formula; case; method; Si-N Wiberg bond order (bond to the leaving group); intrinsic atomic orbital charge on the central Si [e]; intrinsic atomic orbital charge on the leaving N [e]
fourth transition state in the aqueous cleavage of the Si-N bond of Si(OH)3-NHSiH3 (a cluster model of silicon nitride) by F⁻; "2 further explicit waters, etchant at 1 mol/L, associative path; at this point: Si-N breaks"; ωB97M-V/SMD//B3LYP-D4; 0.20; 1.88; -0.97
INT2 for aqueous H3PO4-assisted Si–N hydrolysis of the Si3N4 model cluster Si(OH)3-NHSiF3; "3 further explicit waters, etchant at 1 mol/L, associative path; at this point: adduct"; ωB97M-V/SMD//B3LYP-D4; 0.32; 1.87; -1.00